First-principles data

Compound & System & Method & Remark & Result \\
\hline
the reaction Ir(CH2CHCH2)(CO)3* → Ir(CH2CHCH)(CO)3* + H* on Ir(111) precovered with 5.6 CO per nm² & 1.61 nm² cell & harmonic transition-state theory on optB88-vdW//rev-vdW-DF2 & the same calculation in rev-vdW-DF2 missed its lab check on clean surfaces' barriers; a bond is so stretched that an adsorbate may be little more than its pieces; a ligand is bound by another atom than usual; an adsorbed state may be short-lived; the barrier may be far too high, as the path may not begin at the reactant's lowest pose; may be too fast, as any rise to the separated fragments isn't counted & log10 kf(200 °C) in s⁻¹ 3.7; log10 kf(300 °C) in s⁻¹ 5.3; log10 kf(400 °C) in s⁻¹ 6.4 \\
the reaction MoO2(acac)2* → MoO2(CH3C(O)CHC(CH2)O)(acac)* + H* on Mo(321) precovered with 5.4 Al per nm² & 1.67 nm² cell, acac: acetylacetonate & harmonic transition-state theory on rev-vdW-DF2 & this method missed its lab check on clean surfaces' barriers; may be too fast, as any rise to the separated fragments isn't counted & log10 kf(200 °C) in s⁻¹ 12.3; log10 kf(300 °C) in s⁻¹ 12.4; log10 kf(400 °C) in s⁻¹ 12.5; log₁₀ of the surface reaction probability per collision from the gas phase at 300 °C 0.0 \\
the reaction Rh(acac)(CO)2* + O* → Rh(acac)(CO)* + CO2* on Rh(100) & acac: acetylacetonate & harmonic transition-state theory on rev-vdW-DF2 & this method missed its lab check on barriers & log10 of the forward rate constant in s⁻¹ at 200 °C, per site at unit coverages -4.7; log10 of the forward rate constant in s⁻¹ at 300 °C, per site at unit coverages -1.5; log10 of the forward rate constant in s⁻¹ at 400 °C, per site at unit coverages 0.8; log10 of the backward rate constant in site⁻¹ s⁻¹ at 300 °C and unit coverages 4.6 \\
Ru(CO)₄* dissociation into Ru(CO)₃* and CO* on H-precovered Ru(0001) (9.8 H/nm²) & supercell area of 1.02 nm² & harmonic transition-state theory on optB88-vdW//rev-vdW-DF2 & the same calculation in rev-vdW-DF2 missed its lab check on clean surfaces' barriers; a ligand is bound by another atom than usual; it may split as it lands; may be too fast, as any rise to the separated fragments isn't counted & log10 kf(200 °C) in s⁻¹ 11.7; log10 kf(300 °C) in s⁻¹ 12.0; log10 kf(400 °C) in s⁻¹ 12.2 \\
the reaction SiHCl3* → SiHCl2* + Cl* on Ni/Si-terminated NiSi(111) precovered with 6.9 Cl per nm² & 1.16 nm² cell & harmonic transition-state theory on optB88-vdW//rev-vdW-DF2 & the same calculation in rev-vdW-DF2 missed its lab check on clean surfaces' barriers; the layer rearranges into a higher form than its reference, and a lower one may exist & log10 kf(200 °C) in s⁻¹ -10.1; log10 kf(300 °C) in s⁻¹ -6.3; log10 kf(400 °C) in s⁻¹ -3.7; log10 of the backward rate constant in site⁻¹ s⁻¹ at 300 °C and unit coverages -1.4; log10 of the unblocked reaction probability per gas-surface encounter at 300 °C (no blocking by the layer) -18.1 \\
CH₃NC(CH₂)NCH₃* → CH₃NC(CH₂)NCH₂* + H*, Al/Cu-terminated θ-CuAl₂(101) & - & harmonic transition-state theory on rev-vdW-DF2 & this method missed its lab check on barriers & log10 kf(200 °C) in s⁻¹ 2.7; log10 kf(300 °C) in s⁻¹ 4.5; log10 kf(400 °C) in s⁻¹ 5.8; log10 of the backward rate constant in site⁻¹ s⁻¹ at 300 °C and unit coverages 5.2 \\